{"compound": "nickel disilicide", "space_group": "No. 225", "system": "Pd dissolved, rich limits set by the pure elements or spontaneous vacancies, ignoring other compounds", "method": "PBEsol on r2SCAN geometries", "remark": "not checked against measurements", "equilibrium activation energy of diffusion as an interstitial, from its most stable site (Ni-rich) [eV]": 4.45, "equilibrium activation energy of diffusion as an interstitial, from its most stable site (Si-rich) [eV]": 3.77}
{"compound": "amorphous gallium zinc oxide with an atomic Ga:Zn ratio of 5:1", "system": "O atom (neighbours Ga at 1.87 Å (which has 4 O), Ga at 1.88 Å (5 O), Ga at 1.89 Å (4 O); 2.45 Å from the defect) at an O vacancy (charge 0; the missing O was bonded to 2 Ga and 1 Zn; nearest metals Ga at 1.3 Å, Zn at 1.8 Å, Ga at 2.4 Å, Ga at 2.9 Å and Zn at 3.5 Å)", "method": "HSE06 ΔSCF on r2SCAN geometries", "remark": "not checked against measurements; a learned potential made the glass", "core-level O 1s binding-energy shift (relative to its element's mean in the defect-free film) [eV]": 0.37}
{"compound": "F on O's site in amorphous In-Ga-Zn oxide (In:Ga:Zn = 1:3:2)", "system": "at an O site originally bonded to Ga at 1.84 Å, Ga at 1.85 Å, Zn at 1.99 Å", "method": "r2SCAN meta-GGA", "remark": "a learned potential made the glass; not checked against measurements; one site in one model; it settled at another place or with other bonds", "Fermi level, counted upwards from the conduction band minimum, at which the ion takes two electrons and parts into a neutral O vacancy and a distant ion (charge +1) [eV]": 0.58}
{"compound": "thermal ALD of NiSi on Ni/Si-terminated NiSi(111) from Ni(acac)2, then SiH3N(CH3)2", "system": "doses: 10 Pa for 2 s then 100 Pa for 10 s, with 5 s purges, acac: acetylacetonate", "method": "a mean-field microkinetic model on optB88-vdW//rev-vdW-DF2 (worse than guessing on published processes)", "remark": "this model missed its lab check; growth from the precursor alone may be false; the model has no sink for the precursor's carbon, so any that stays limits growth; saturation is unsure, as dense layers rebuild the surface; no growth of NiSi, with solid SiO2 favoured; that may be false, as this functional puts deposition too far uphill", "net Si growth per cycle (100 °C) [atoms/nm²]": 0.0071}
{"compound": "tetragonal polymorph of Hf0.5Zr0.5O2 (P42/nmc) with 3.12% of its cation sites taken by La and 3.12% by P", "system": "stress-free, one quasi-random Hf15Zr15LaPO64 cell", "method": "r2SCAN+rVV10", "mean Bader charge of La [e]": 2.15, "mean Bader charge of Hf [e]": 2.74, "mean Bader charge of Zr [e]": 2.70, "mean Bader charge of P [e]": 3.87, "mean Bader charge of O [e]": -1.37}
{"compound": "amorphous indium gallium oxide with an atomic In:Ga ratio of 2:1", "system": "O atom (bonded to 4 In; 3.44 Å from the defect) at an O vacancy holding one H (charge +1; as H on metal; the missing O was bonded to 1 In and 2 Ga; nearest metals Ga at 1.9 Å, Ga at 2.5 Å, In at 2.6 Å, In at 2.9 Å and Ga at 3.6 Å)", "method": "r2SCAN meta-GGA", "remark": "such values missed their lab check; a learned potential made the glass", "quadrupole coupling C_Q of ¹⁷O [MHz]": 3.15, "field-gradient asymmetry η": 0.74}
{"compound": "the gas-phase protolysis SiH2I2 + CH3SH → SiH2ISCH3 + HI", "method": "transition-state theory with Eckart tunneling on ωB97M-V//ωB97X-D3(BJ)", "remark": "this method missed its lab check on rates; part of the path wasn't followed, so the barrier may be higher", "log10 of the rate constant in cm³ molecule⁻¹ s⁻¹ (100 °C, high-pressure limit)": -24.8, "log10 of the rate constant in cm³ molecule⁻¹ s⁻¹ (200 °C, high-pressure limit)": -22.6, "log10 of the rate constant in cm³ molecule⁻¹ s⁻¹ (300 °C, high-pressure limit)": -21.1, "log10 of the rate constant in cm³ molecule⁻¹ s⁻¹ (400 °C, high-pressure limit)": -20.1}
{"compound": "amorphous HfO2 on amorphous In3GaZn2O8", "system": "Zn atom (bonded to 5 O at 2.02 to 2.29 Å; 2.4 Å from the defect's centre; 0.6 Å into the amorphous In3GaZn2O8 from the interface) at an O vacancy with added H (charge +3; 1.1 Å into the amorphous In3GaZn2O8 from the interface) in a stack", "method": "HSE06 hybrid DFT", "remark": "one small model of the interface; includes a wider rearrangement of the stack; atoms move off their sites; the passivant doesn't stay bonded at the defect", "intrinsic-atomic-orbital (IAO) charge of Zn (ground state) [e]": 1.49}
{"compound": "CuAl", "space_group": "C2/m", "system": "interstitial F, having pushed one Cu off its site, cell with β = 125°", "method": "GGA-PBEsol", "remark": "not checked against measurements; a lower pair with a displaced host atom isn't counted", "formation energy relative to that of F's most stable site (extreme Cu-rich limit, where a native defect costs no energy) [eV]": 0.12, "formation energy relative to that of F's most stable site (extreme Al-rich limit, where a native defect costs no energy) [eV]": 0.58, "formation energy relative to that of F's most stable site (chemical potentials midway between their two extremes) [eV]": 0.35}
{"compound": "bare Ir(111)", "system": "ordered monolayer of the alkyne C20H38 (R-C≡CH → RCC* + ½ H2, R = octadecyl), 3.93 molecules per nm², 1 per cell", "method": "rev-vdW-DF2", "remark": "this kind of calculation missed its lab check; such changes were mostly too negative", "change in work function on coating [eV]": -1.87}
{"compound": "ZrSiO4", "space_group": "I41/amd", "system": "F on O's site next to P on Si's site, charge +1, spin 1/2, about Cs symmetry, nucleus: P with 3 O at 1.54 Å, part of the defect and with the most spin", "method": "HSE06 hybrid DFT", "remark": "this charge is never the stable one; the isotropic part lacks core polarization", "isotropic ³¹P hyperfine coupling a [MHz]": 2423, "axial ³¹P hyperfine coupling b (A∥ = a + 2b) [MHz]": 172}
{"compound": "rutile SnO2", "space_group": "P42/mnm", "system": "N on O's site next to N on O's site, charge +2, spin 1, about C1 symmetry, nucleus: Sn with 5 O at 2.00 to 2.06 Å and 1 N at 2.26 Å, 3.17 Å from the atom with the most spin", "method": "PBEsol on HSE06 geometries", "remark": "the isotropic part lacks core polarization", "isotropic ¹¹⁹Sn hyperfine coupling a [MHz]": -425, "axial ¹¹⁹Sn hyperfine coupling b (A∥ = a + 2b) [MHz]": -18.6}
{"compound": "the reaction Al(C2H5)Cl2* → AlCl2* + C2H5* on Al/Cu-terminated θ-CuAl2(101)", "method": "r2SCAN+rVV10//rev-vdW-DF2", "remark": "this method puts whole depositions too far uphill", "reaction energy (each species adsorbed separately) [eV]": 0.16}
{"compound": "2-atom Nb cluster on clean beta-phase Mo2N(001)", "system": "lowest form found, unreacted with the surface", "method": "GGA-PBEsol", "remark": "the same calculation in r2SCAN+rVV10 missed its lab check; rests on an intact structure that is metastable against reacting with the surface", "binding energy per atom against isolated adatoms (positive if bound) [eV]": 0.28, "energy to detach one atom as an isolated adatom [eV]": 0.55, "energy per atom relative to the bulk metal [eV]": 1.34}
{"compound": "monoclinic (P21/c) ZrO2 with C on 3.12% of the anion sites and compensating vacancies on 3.12% of the O sites", "system": "stress-free, Zr32C2O60 cell", "method": "GGA-PBEsol", "mean static permittivity (at fixed strain)": 20.6, "lowest principal static permittivity (at fixed strain)": 18.3, "middle principal static permittivity (at fixed strain)": 21.6, "highest principal static permittivity (at fixed strain)": 21.9}
{"compound": "reactant complex (RC) for the ligand-exchange reaction MoO2(CH3)Cl + Al(CH3)3 → MoO2(CH3)2 + Al(CH3)2Cl in the gas phase", "system": "singlet", "method": "PBE0-D3(BJ)//ωB97X-D3(BJ)", "remark": "not checked against measurements", "enthalpy at 298 K relative to the separated reactants [kJ/mol]": -81.7}
{"compound": "wurtzite ZnO", "space_group": "P63mc", "system": "Ag on Zn's site next to Li on Zn's site, charge -1, spin 1/2, about Cs symmetry, nucleus: Zn with 4 O at 1.92 to 1.98 Å, 3.21 Å from the atom with the most spin, mean of 2 alike", "method": "HSE06 hybrid DFT", "remark": "the isotropic part lacks core polarization", "principal ⁶⁷Zn hyperfine value (smallest in size) [MHz]": -6.56, "principal ⁶⁷Zn hyperfine value (middle in size) [MHz]": -7.01, "principal ⁶⁷Zn hyperfine value (largest in size) [MHz]": -8.39}
{"compound": "Q³ α-cristobalite SiO2(101) surface (4.9 SiOH nm⁻²)", "system": "band of the symmetric Ge-O stretch of OH bonded to Ge (one mode per cell) at the reacting site before the step Ge-O-H* + Hf(NMe2)4 → Ge-O-Hf(NMe2)3* + HNMe2 (earlier: GeCl4 binds at O-H and loses Cl as HCl, then H2O replaces the grafted group's Cl with OH, releasing HCl (three times)), 1.6 nm² cell", "method": "GGA-PBEsol", "mean length of the stretching bonds [Å]": 1.773}
{"compound": "zinc-blende ZnS", "space_group": "F-43m", "system": "P on S's site, charge -1, Td symmetry, local vibrational mode: the highest of 2, 3-fold degenerate", "method": "RPBE at r2SCAN's lattice", "harmonic wavenumber (64-site cell, one k-point) [cm-1]": 395}
{"compound": "amorphous InGaZnO_x (In/Ga/Zn molar ratio 2/3/1)", "system": "O atom (bonded to 1 In and 2 Ga; 3.37 Å from the defect) at interstitial H (charge +1; as a hydroxyl; nearest metals Ga at 2.6 Å, Ga at 2.6 Å, In at 2.7 Å, Zn at 2.8 Å and Ga at 2.8 Å)", "method": "LAK on r2SCAN geometries", "remark": "such values missed their lab check; a learned potential made the glass; includes a lasting rearrangement of the glass", "quadrupole coupling C_Q of ¹⁷O [MHz]": 4.79}
{"compound": "bixbyite indium sesquioxide", "system": "iridium substitutional on indium (IrIn), S6-symmetric In site, charge +1, 1 unpaired electron, no free-carrier scattering", "method": "HSE06 (partly with r2SCAN force constants) + T-matrix and Boltzmann transport", "remark": "the same calculation in r2SCAN missed its lab check on dopants that give free carriers; the defect's scattering is probably a little low; leaves out scattering by the defect's spin or reorientation", "lattice thermal conductivity at 300 K (1e17 defects/cm³) [W/(m K)]": 12.8, "lattice thermal conductivity at 300 K (1e18 defects/cm³) [W/(m K)]": 12.7, "lattice thermal conductivity at 300 K (1e19 defects/cm³) [W/(m K)]": 12.7, "lattice thermal conductivity at 300 K (1e20 defects/cm³) [W/(m K)]": 12.1, "lattice thermal conductivity at 300 K (1e21 defects/cm³) [W/(m K)]": 9.23}
{"compound": "Mg,Ta-codoped polar orthorhombic ZrO2 (Pca2₁) with 6.25% Mg and 12.5% Ta on the cation sites", "system": "stress-free, one quasi-random Zr26Ta4Mg2O64 cell, single domain, axis 1 the long one and 3 along the polarization as counted from fluorite", "method": "r2SCAN+rVV10", "remark": "not checked against measurements", "piezoelectric constant d33 [pm/V]": -2.7, "piezoelectric constant d31 [pm/V]": -4.5, "piezoelectric constant d32 [pm/V]": -2.8, "piezoelectric constant d15 [pm/V]": -3.6, "piezoelectric constant d24 [pm/V]": 8.8, "piezoelectric constant d33,f of a clamped film (along c) [pm/V]": -4.74}
{"compound": "amorphous InGaZnO_x (In/Ga/Zn molar ratio 2/1/3)", "system": "O atom (bonded to 1 In, 1 Ga and 1 Zn; 3.09 Å from the defect) at an O vacancy holding one H (charge +1; as H on metal; the missing O was bonded to 1 Ga and 3 Zn; nearest metals Zn at 1.8 Å, Zn at 2.0 Å, Zn at 2.3 Å, Ga at 2.9 Å and Zn at 3.4 Å)", "method": "HSE06 on r2SCAN geometries", "remark": "such values missed their lab check; a learned potential made the glass", "quadrupole coupling C_Q of ¹⁷O [MHz]": 5.86}
{"compound": "WO3 glass", "system": "reaction W-O + H2O → W-OH + H-O of one molecule with one W-O bond, at one 1.84 Å bond picked for a low product, with the attacked W bonded to 4 O, and the leaving O to 2 W at an angle of 122° to the bond", "method": "r2SCAN+rVV10", "remark": "a learned potential made the glass; other bonds change too; its cells are open ones, with large voids", "zero-point correction to the energy of the molecule beside the bond before it reacts (relative to the free gas and the empty glass) [eV]": 0.11, "zero-point correction to the transition-state energy (relative to the free gas and the empty glass) [eV]": -0.02}
{"compound": "lanthanum-doped HfO2 in the polar Pca2_1 phase, La on 6.25% of cation sites with compensating V_O on 1.56% of O sites", "system": "(111) film at -2% biaxial strain, one quasi-random Hf30La2O63 cell, uniform polarization reversal through the tetragonal structure", "method": "DFT-LDA", "remark": "the same calculation in r2SCAN+rVV10 missed its lab check; real films switch at far lower fields", "intrinsic coercive field from the path's steepest slope (forward) [MV/cm]": 8.1, "intrinsic coercive field from the path's steepest slope (backward) [MV/cm]": 6.3}
{"compound": "4H-SiC(000-1), with one H on each top C atom, after adsorbing 6.1 HF per nm²", "system": "reaction HF(g) → HF(surface, split or whole), 0.98 nm² cell", "method": "HSE06//r2SCAN+rVV10", "remark": "r2SCAN+rVV10 missed its lab check on metals; a rebuilt layer, which a real surface needn't reach; on the hexagonally stacked one of this polytype's two terraces", "mean reaction energy (from zero up to this coverage) [eV]": -1.05, "mean reaction energy (from 4.1 per nm² up to this coverage) [eV]": -1.21}
{"compound": "Ge-Si bond breaking by HF2⁻(aq) in SiGe modeled as a GeH2(SiH3)-SiH3 cluster", "system": "6 further explicit waters, etchant at 1 mol/L, direct path with no adduct", "method": "PBE0-D3(BJ)/SMD//B3LYP-D4", "remark": "this method missed its lab check; the change with temperature is unreliable; ωB97M-V's barriers for Ge and SiGe are far above those from measured etch rates", "log10 of the Eyring rate per bond in s⁻¹ (80 °C, 1 mol/L of etchant)": -12.9}
{"compound": "GaN", "space_group": "P63mc", "system": "interstitial Be at the threading edge (a-type) dislocation, Burgers vector 1/3⟨11-20⟩, line along [0001], glide plane (1-100), core structure: 5/7 ring, one defect per 10.4 Å of line", "method": "dielectric-dependent r2SCAN hybrid on r2SCAN geometries", "remark": "the same calculation in r2SCAN missed its lab check in Si", "binding energy to the dislocation (positive if they attract, Fermi level 51% of the way up the gap, charge 0 at the core and +2 in the bulk) [eV]": 4.24}
{"compound": "a free-standing (001) film of 6 cation layers cut from polar orthorhombic (Pca21) ZrO2", "system": "polar axis c, 1×2 cell, with 2 × (OH⁻ added on the positive face and H⁺ added on the negative face), doped with 2 Dy for Zr and 1 O vacancy per 53 Å² cell, dopants in the outermost cation layer at the polarization's positive face", "method": "r2SCAN on r2SCAN+rVV10 geometries", "remark": "not checked against measurements; includes a lasting rearrangement of the host; sensitive to the arrangement of H", "change on doping in the vacuum-level step (polarization's positive face minus polarization's negative face) [eV]": 0.25}
{"compound": "interstitial Ag in amorphous AlN", "system": "charge +1, mean over cells", "method": "PBEsol on r2SCAN geometries", "remark": "not checked against measurements; a learned potential made the glass; a lower path may be missing", "barrier to migrate 10 Å from its lowest site [eV]": 2.75}
{"compound": "the reaction Zn(C2H5)* + PtF6* → Zn(C2H5)F* + PtF5* on Pt(111)", "method": "optB88-vdW//rev-vdW-DF2", "remark": "the same calculation in rev-vdW-DF2 missed its lab check; the path may rise further; a lower minimum lies just before the saddle; only an estimate, as no saddle converged; further bonds break past the saddle; the top lies below the separated reactants or products", "activation barrier from the separately adsorbed reactants [eV]": -0.29}
{"compound": "an NbOI2-type monolayer of TaOF2", "system": "in a form with no polar shift, on its own relaxed lattice", "method": "r2SCAN meta-GGA", "remark": "not checked against measurements; it has no polar well", "energy relative to the polar form [meV per 8-atom cell]": 0.0}